Simulation summary

formula & case & method & remark & S (q = -1, from the q = 0 geometry) \\
\hline
sapphire (aluminum oxide) & interstitial Ta atom, total spin moment of 1 μB in the 0 charge state and 2 μB in the -1 charge state, with a metastable structure in the 0 charge state & HISS & one charge is never the lowest (negative U); the spin is unsure; one vibration describes it poorly; from an extrapolated curve; such values missed their lab check & 51 \\